DFT results

formula	space group	functional	remark	ΔE_mix vs. C2/m TeSe2 and C2/m NbSe2 [meV per atom]
Nb3TeSe8	C2/m	r²SCAN+D3(BJ)	doubtful: the cell and its end members may not have kept one structure	61.65